Computed values

Task: estimate the transition-state theory on PBEsol with r²SCAN+rVV10's prefactor result for a single Nb adatom at a close-packed step on the Mo(110) surface (remark: the same calculation in r2SCAN+rVV10 missed its lab check on barriers).
Answer: terrace diffusion hop rate per path at 25 °C 9700 s⁻¹, terrace diffusion hop rate per path at 100 °C 440000 s⁻¹, terrace diffusion hop rate per path at 250 °C 3.5e+07 s⁻¹ and terrace diffusion hop rate per path at 400 °C 3.9e+08 s⁻¹

Q: What does transition-state theory on PBEsol with r²SCAN+rVV10's prefactor give for a lone Pt adatom at a square-microfaceted A step on Ag(111) (remark: the same calculation in r2SCAN+rVV10 missed its lab check on barriers; the adatom is metastable, as it's lower once it enters or rearranges the surface; only a scale, as the barrier is under 3 kT)?
A: The terrace diffusion hop rate per path at 100 °C is 9.5e+10 s⁻¹, the terrace diffusion hop rate per path at 250 °C is 2e+11 s⁻¹ and the terrace diffusion hop rate per path at 400 °C is 3.1e+11 s⁻¹.

Task: estimate the transition-state theory on RPBE with PBEsol's prefactor result for a lone Fe adatom at a square-microfaceted A step on Pt(111) (remark: the same calculation in r2SCAN+rVV10 missed its lab check on barriers).
Answer: terrace diffusion hop rate per path at 25 °C 2.1e+09 s⁻¹, terrace diffusion hop rate per path at 100 °C 9.4e+09 s⁻¹, terrace diffusion hop rate per path at 250 °C 5.1e+10 s⁻¹ and terrace diffusion hop rate per path at 400 °C 1.3e+11 s⁻¹

Task: estimate the transition-state theory on r²SCAN+rVV10 result for a lone Ni adatom at a square-microfaceted A step on Cu(111) (remark: this method missed its lab check on barriers; only a scale, as the barrier is under 3 kT).
Answer: terrace diffusion hop rate per path at 25 °C 1.9e+11 s⁻¹, terrace diffusion hop rate per path at 100 °C 3.1e+11 s⁻¹, terrace diffusion hop rate per path at 250 °C 5.4e+11 s⁻¹ and terrace diffusion hop rate per path at 400 °C 7.3e+11 s⁻¹